Relaxed structures from a DFT study of Ir(acac)3 adsorbed on Ir(111) precovered with 3.1 C2H5 per nm²

They can include metastable forms and reference structures, such as a clean host or a free molecule. Learned potentials proposed many of the starting structures, and made any amorphous part.

A slab (C25H46Ir151O6), relaxed in rev-vdW-DF2 with the first 100 atoms held:
228
Lattice="13.643 0 0 -6.8215 11.8152 0 0 0 35" pbc="T T F"
Ir 1.364 0.788 6
Ir 4.093 0.788 6
Ir 6.821 0.788 6
Ir 9.55 0.788 6
Ir 12.279 0.788 6
Ir 0 3.151 6
Ir 2.729 3.151 6
Ir 5.457 3.151 6
Ir 8.186 3.151 6
Ir 10.914 3.151 6
Ir -1.364 5.514 6
Ir 1.364 5.514 6
Ir 4.093 5.514 6
Ir 6.822 5.514 6
Ir 9.55 5.514 6
Ir -2.729 7.877 6
Ir 0 7.877 6
Ir 2.729 7.877 6
Ir 5.457 7.877 6
Ir 8.186 7.877 6
Ir -4.093 10.24 6
Ir -1.364 10.24 6
Ir 1.364 10.24 6
Ir 4.093 10.24 6
Ir 6.822 10.24 6
Ir 0 0 8.228
Ir 2.729 0 8.228
Ir 5.457 0 8.228
Ir 8.186 0 8.228
Ir 10.914 0 8.228
Ir -1.364 2.363 8.228
Ir 1.364 2.363 8.228
Ir 4.093 2.363 8.228
Ir 6.822 2.363 8.228
Ir 9.55 2.363 8.228
Ir -2.729 4.726 8.228
Ir 0 4.726 8.228
Ir 2.729 4.726 8.228
Ir 5.457 4.726 8.228
Ir 8.186 4.726 8.228
Ir -4.093 7.089 8.228
Ir -1.364 7.089 8.228
Ir 1.364 7.089 8.228
Ir 4.093 7.089 8.228
Ir 6.821 7.089 8.228
Ir -5.457 9.452 8.228
Ir -2.729 9.452 8.228
Ir 0 9.452 8.228
Ir 2.729 9.452 8.228
Ir 5.457 9.452 8.228
Ir 0 1.575 10.456
Ir 2.729 1.575 10.456
Ir 5.457 1.575 10.456
Ir 8.186 1.575 10.456
Ir 10.914 1.575 10.456
Ir -1.364 3.938 10.456
Ir 1.364 3.938 10.456
Ir 4.093 3.938 10.456
Ir 6.822 3.938 10.456
Ir 9.55 3.938 10.456
Ir -2.729 6.301 10.456
Ir 0 6.301 10.456
Ir 2.729 6.301 10.456
Ir 5.457 6.301 10.456
Ir 8.186 6.301 10.456
Ir -4.093 8.665 10.456
Ir -1.364 8.665 10.456
Ir 1.364 8.665 10.456
Ir 4.093 8.665 10.456
Ir 6.821 8.665 10.456
Ir -5.457 11.027 10.456
Ir -2.729 11.027 10.456
Ir 0 11.027 10.456
Ir 2.729 11.027 10.456
Ir 5.457 11.027 10.456
Ir 1.364 0.788 12.684
Ir 4.093 0.788 12.684
Ir 6.821 0.788 12.684
Ir 9.55 0.788 12.684
Ir 12.279 0.788 12.684
Ir 0 3.151 12.684
Ir 2.729 3.151 12.684
Ir 5.457 3.151 12.684
Ir 8.186 3.151 12.684
Ir 10.914 3.151 12.684
Ir -1.364 5.514 12.684
Ir 1.364 5.514 12.684
Ir 4.093 5.514 12.684
Ir 6.822 5.514 12.684
Ir 9.55 5.514 12.684
Ir -2.729 7.877 12.684
Ir 0 7.877 12.684
Ir 2.729 7.877 12.684
Ir 5.457 7.877 12.684
Ir 8.186 7.877 12.684
Ir -4.093 10.24 12.684
Ir -1.364 10.24 12.684
Ir 1.364 10.24 12.684
Ir 4.093 10.24 12.684
Ir 6.822 10.24 12.684
Ir 5.462 0.009 14.913
Ir 13.639 -0.001 14.898
Ir 1.37 2.367 14.899
Ir 4.104 2.356 14.912
Ir 6.813 2.353 14.914
Ir 9.544 2.358 14.902
Ir 12.278 2.36 14.897
Ir -2.729 4.728 14.894
Ir 0.003 4.73 14.898
Ir 2.729 4.737 14.911
Ir 5.46 4.723 14.89
Ir 8.188 4.734 14.906
Ir -1.364 7.107 14.919
Ir 1.373 7.085 14.913
Ir 4.083 7.084 14.91
Ir 6.833 7.081 14.909
Ir 9.544 7.084 14.91
Ir -2.713 9.445 14.919
Ir -0.01 9.446 14.92
Ir 5.453 9.446 14.9
Ir -5.452 9.45 14.892
Ir 2.724 9.46 14.915
Ir -4.086 11.814 14.895
Ir 1.367 11.808 14.912
Ir 4.078 11.806 14.909
Ir -0.002 1.577 17.085
Ir 2.713 1.574 17.077
Ir 8.193 1.579 17.077
Ir 10.917 1.588 17.08
Ir -1.364 3.935 17.083
Ir 1.353 3.929 17.078
Ir 4.097 3.942 17.064
Ir 6.823 3.943 17.069
Ir 9.556 3.932 17.076
Ir -2.726 6.281 17.07
Ir -0.001 6.292 17.075
Ir 5.465 6.289 17.068
Ir -4.106 8.672 17.069
Ir 1.359 8.659 17.069
Ir 4.101 8.67 17.069
Ir 6.821 8.671 17.071
Ir -5.458 11.032 17.08
Ir -2.742 11.038 17.074
Ir -0.002 11.032 17.075
Ir 5.47 11.026 17.076
Ir 5.451 1.584 17.24
Ir 2.749 6.3 17.237
Ir 8.19 6.307 17.247
Ir -1.369 8.661 17.245
Ir 2.735 11.028 17.225
C 5.408 1.782 19.366
C 2.848 6.23 19.364
C 8.209 6.249 19.378
C -1.56 8.614 19.372
C 2.751 10.966 19.358
H 6.358 2.269 19.64
H 4.596 2.492 19.593
H 2.854 5.162 19.635
H -2.058 7.661 19.614
H -2.265 9.421 19.629
H 2.502 9.929 19.632
H 7.379 5.583 19.665
H 9.147 5.747 19.662
H 4.987 6.517 19.711
H 1.894 6.65 19.712
H 4.902 10.786 19.689
H 1.91 11.603 19.677
H 11.12 0.635 19.808
H 4.041 8.022 19.774
H 7.162 8.118 19.804
H -4.71 8.26 19.829
H 9.073 2.475 19.939
H 0.443 7.958 19.927
H -5.747 11.8 19.878
H -2.546 11.806 19.883
C 4.015 6.945 20.022
H 0.228 9.717 19.964
C 4.042 11.399 20.022
H -0.78 11.598 19.959
C 5.222 0.493 20.147
H -0.913 5.625 20.064
C 8.092 7.59 20.08
H 10.901 4.215 20.207
H 0.526 4.583 20.16
C -0.273 8.759 20.164
H 7.153 10.42 20.698
C -0.28 5.05 20.752
C -5.723 11.199 20.806
H -4.734 10.732 20.892
C 9.049 2.539 21.042
C 11.299 3.644 21.049
H 3.949 6.855 21.123
H 3.976 11.297 21.121
H 5.2 0.706 21.234
H 8.087 7.452 21.179
H -0.485 8.71 21.249
H 8.451 3.429 21.298
H 8.56 1.648 21.455
C -1.046 3.975 21.463
H 0.192 5.72 21.485
C 10.442 2.672 21.595
C 0.779 0.257 21.984
O 13.197 0.649 22.031
O -0.393 3.433 22.434
O 10.727 1.861 22.553
H 2.773 0.158 22.704
C 1.787 0.576 22.909
Ir 12.521 1.881 23.464
C 1.668 1.346 24.075
O 11.922 0.243 24.468
O 0.598 1.921 24.502
H 3.752 1.033 24.585
O -1.847 3.197 24.799
C 2.866 1.557 24.96
H 3.084 2.633 25.027
H 3.509 10.222 25.444
C 11.283 0.319 25.581
C 11.17 2.822 25.858
H 2.641 1.208 25.978
H 10.042 4.621 26.131
C 10.916 1.498 26.249
C 4.105 10.795 26.169
H 5.024 10.221 26.358
C 10.697 3.962 26.72
H -2.081 4.564 27.036
H 3.542 10.892 27.105
H 10.371 1.37 27.183
H 10.157 3.613 27.607

A slab (C25H46Ir151O6), relaxed in rev-vdW-DF2 with the first 100 atoms held:
228
Lattice="13.643 0 0 -6.8215 11.8152 0 0 0 35" pbc="T T F"
Ir 1.364 0.788 6
Ir 4.093 0.788 6
Ir 6.821 0.788 6
Ir 9.55 0.788 6
Ir 12.279 0.788 6
Ir 0 3.151 6
Ir 2.729 3.151 6
Ir 5.457 3.151 6
Ir 8.186 3.151 6
Ir 10.914 3.151 6
Ir -1.364 5.514 6
Ir 1.364 5.514 6
Ir 4.093 5.514 6
Ir 6.822 5.514 6
Ir 9.55 5.514 6
Ir -2.729 7.877 6
Ir 0 7.877 6
Ir 2.729 7.877 6
Ir 5.457 7.877 6
Ir 8.186 7.877 6
Ir -4.093 10.24 6
Ir -1.364 10.24 6
Ir 1.364 10.24 6
Ir 4.093 10.24 6
Ir 6.822 10.24 6
Ir 0 0 8.228
Ir 2.729 0 8.228
Ir 5.457 0 8.228
Ir 8.186 0 8.228
Ir 10.914 0 8.228
Ir -1.364 2.363 8.228
Ir 1.364 2.363 8.228
Ir 4.093 2.363 8.228
Ir 6.822 2.363 8.228
Ir 9.55 2.363 8.228
Ir -2.729 4.726 8.228
Ir 0 4.726 8.228
Ir 2.729 4.726 8.228
Ir 5.457 4.726 8.228
Ir 8.186 4.726 8.228
Ir -4.093 7.089 8.228
Ir -1.364 7.089 8.228
Ir 1.364 7.089 8.228
Ir 4.093 7.089 8.228
Ir 6.821 7.089 8.228
Ir -5.457 9.452 8.228
Ir -2.729 9.452 8.228
Ir 0 9.452 8.228
Ir 2.729 9.452 8.228
Ir 5.457 9.452 8.228
Ir 0 1.575 10.456
Ir 2.729 1.575 10.456
Ir 5.457 1.575 10.456
Ir 8.186 1.575 10.456
Ir 10.914 1.575 10.456
Ir -1.364 3.938 10.456
Ir 1.364 3.938 10.456
Ir 4.093 3.938 10.456
Ir 6.822 3.938 10.456
Ir 9.55 3.938 10.456
Ir -2.729 6.301 10.456
Ir 0 6.301 10.456
Ir 2.729 6.301 10.456
Ir 5.457 6.301 10.456
Ir 8.186 6.301 10.456
Ir -4.093 8.665 10.456
Ir -1.364 8.665 10.456
Ir 1.364 8.665 10.456
Ir 4.093 8.665 10.456
Ir 6.821 8.665 10.456
Ir -5.457 11.027 10.456
Ir -2.729 11.027 10.456
Ir 0 11.027 10.456
Ir 2.729 11.027 10.456
Ir 5.457 11.027 10.456
Ir 1.364 0.788 12.684
Ir 4.093 0.788 12.684
Ir 6.821 0.788 12.684
Ir 9.55 0.788 12.684
Ir 12.279 0.788 12.684
Ir 0 3.151 12.684
Ir 2.729 3.151 12.684
Ir 5.457 3.151 12.684
Ir 8.186 3.151 12.684
Ir 10.914 3.151 12.684
Ir -1.364 5.514 12.684
Ir 1.364 5.514 12.684
Ir 4.093 5.514 12.684
Ir 6.822 5.514 12.684
Ir 9.55 5.514 12.684
Ir -2.729 7.877 12.684
Ir 0 7.877 12.684
Ir 2.729 7.877 12.684
Ir 5.457 7.877 12.684
Ir 8.186 7.877 12.684
Ir -4.093 10.24 12.684
Ir -1.364 10.24 12.684
Ir 1.364 10.24 12.684
Ir 4.093 10.24 12.684
Ir 6.822 10.24 12.684
Ir 0.013 0.003 14.908
Ir 5.454 0.005 14.914
Ir 10.92 0.004 14.892
Ir -1.344 2.361 14.912
Ir 4.095 2.354 14.937
Ir 6.805 2.361 14.905
Ir 9.549 2.379 14.895
Ir 0.005 4.734 14.906
Ir 2.744 4.713 14.914
Ir 5.442 4.725 14.933
Ir 8.181 4.714 14.903
Ir 10.906 4.714 14.9
Ir -1.359 7.103 14.892
Ir 1.37 7.102 14.898
Ir 4.104 7.079 14.899
Ir 6.803 7.075 14.906
Ir 9.551 7.081 14.88
Ir 0.006 9.435 14.919
Ir 2.72 9.447 14.903
Ir -5.453 9.462 14.887
Ir -2.714 9.45 14.9
Ir 5.463 9.471 14.889
Ir 1.361 11.814 14.886
Ir 2.718 0.017 14.951
Ir 1.369 2.377 14.972
Ir -2.739 6.293 17.046
Ir 2.754 6.345 17.041
Ir -4.087 8.629 17.047
Ir 6.829 8.626 17.029
Ir 4.116 8.693 17.043
Ir 0.013 10.995 17.05
Ir 2.717 1.543 17.149
Ir -0.019 1.597 17.141
Ir 8.197 1.577 17.056
Ir 10.893 1.591 17.053
Ir 6.812 3.931 17.074
Ir -1.372 3.959 17.066
Ir -0.007 6.329 17.05
Ir 8.193 6.29 17.052
Ir -2.729 11 17.054
Ir 2.748 11.047 17.054
Ir 5.516 1.523 17.226
Ir 4.08 3.863 17.225
Ir 9.551 3.935 17.247
Ir 1.33 4.032 17.173
Ir 5.466 6.316 17.24
Ir -1.383 8.642 17.247
Ir 1.415 8.687 17.246
Ir -5.429 10.946 17.181
Ir 5.459 11.097 17.171
H 6.932 9.496 19.145
C 6.186 11.49 19.142
O -0.185 1.048 19.186
O 2.758 2.07 19.197
C 3.243 3.433 19.192
C 2.096 4.41 19.166
H 2.526 5.437 19.182
C 7.347 10.531 19.154
C 5.722 0.936 19.273
C 5.486 6.665 19.349
C 1.876 8.797 19.33
H -0.975 11.651 19.313
C 9.605 4.015 19.373
C -1.589 8.583 19.367
H 5.379 7.753 19.502
H 2.922 8.464 19.463
H 7.837 1.316 19.64
H 9.553 5.08 19.644
H -1.781 6.42 19.625
H -3.316 7.267 19.637
H 2.293 10.931 19.573
H 4.726 1.133 19.696
H 8.673 3.543 19.713
H -1.883 3.796 19.691
H 4.566 6.213 19.75
H 0.286 6.373 19.723
H 7.63 6.656 19.724
H -2.134 9.498 19.652
H 10.863 2.28 19.815
H 1.247 8.031 19.797
H -4.733 8.489 19.826
H -0.573 8.677 19.769
C -2.268 7.35 19.95
C 10.804 3.36 20.033
H 5.103 4.25 19.963
H 6.875 5.087 19.981
C 1.678 10.132 20.028
H 4.675 10.202 19.968
H 0.632 10.469 19.985
H 11.139 0.124 20.145
C 6.847 1.579 20.063
H 6.777 2.675 20.072
C 1.014 4.412 20.135
C 6.714 6.169 20.098
C -5.248 10.53 20.157
C 5.116 11.187 20.18
C 4.239 3.692 20.326
Ir 1.274 1.566 20.57
C 0.481 5.726 20.593
O 0.511 3.4 20.705
C -4.763 9.212 20.65
O -4.77 11.547 20.743
H 4.587 2.751 20.753
H 6.836 1.226 21.114
H 10.762 3.481 21.135
H 3.765 4.269 21.138
H -2.25 7.365 21.059
H -3.785 9.3 21.134
H 1.969 10.061 21.095
H -0.43 5.593 21.185
H 1.253 6.22 21.209
H 6.63 6.385 21.182
H 5.545 11.179 21.194
H 8.147 8.84 21.389
O -0.147 1.141 21.925
O 2.644 2.041 21.962
C 0.001 1.327 23.188
C 2.406 2.022 23.225
H 11.6 1.751 23.644
H 12.036 0.044 23.791
C 1.18 1.724 23.835
H 4.004 3.348 23.758
H 4.401 1.63 23.887
C 12.393 1.067 23.983
C 3.606 2.37 24.066
H 1.141 1.799 24.92
H 12.552 1.2 25.058
H 3.368 2.392 25.135
